First-principles data

Zr$_{5}$Si$_{3}$ on an AlGaSb$_{2}$(110) substrate | r²SCAN | areal energy density of the interface 0.87 J m⁻²
Lu on a GaSb(100) substrate | r²SCAN | areal energy density of the interface -1.62 J m⁻²
ScAl$_{3}$ on a Si(111) substrate | r²SCAN | areal energy density of the interface 0.94 J m⁻²
Nb$_{3}$Pb on an AlN(000$\bar{1}$) substrate | r²SCAN | areal energy density of the interface 2.14 J m⁻²